[MACE-MPA-0 (machine-learned potential)] intermetallic ScNiPt₃Au [R3m] (remark: doubtful: the cell and its end members may not have kept one structure): energy of mixing from ScNi4Au and ScPt4Au in the F-43m structure = -54.80 meV/atom
[DFT (LDA)] intermetallic ScNi₂Pt₂Au [Imm2] (remark: doubtful: it includes the strain energy of another functional's geometry): energy of mixing from ScNi4Au and ScPt4Au in the F-43m structure = -64.70 meV/atom
[MACE-MPA-0 (machine-learned potential)] ScNi3PtAu [R3m] (remark: doubtful: the cell and its end members may not have kept one structure): energy of mixing from ScNi4Au and ScPt4Au in the F-43m structure = -44.78 meV/atom